Calculated properties

orthorhombic Sb₂S₃ (100) on cubic K₂PtCl₆ (110) by r2SCAN+rVV10 => interface separation energy 0.139 J m-2, minimum distance across the interface d_min 3.06 angstrom, interfacial dipole shift 6e-05 eV
R-3m RbSmSe2(0001) on P63/mmc WSe2(0001) by r2SCAN+rVV10 => interface separation energy 0.211 J m-2, minimum distance across the interface d_min 3.44 angstrom, interfacial dipole shift -1.81 eV
cubic Na (110) on tetragonal Pd₄S (100) by r2SCAN+rVV10 => interface separation energy 1.73 J m-2, minimum distance across the interface d_min 2.68 angstrom, contact potential difference Φ(film) − Φ(substrate) -1.99 eV
hexagonal YCu₅ (0001) on cubic BeS (110) by r2SCAN+rVV10 (remark: this method failed a lab check: work of separation) => interface separation energy 1.15 J m-2